DFT results

Cd3Hg3S5Se (P3m1) (-1% biaxial strain in the (0001) plane) was studied in r2SCAN, where its volume equals 26.1 Å³ per atom.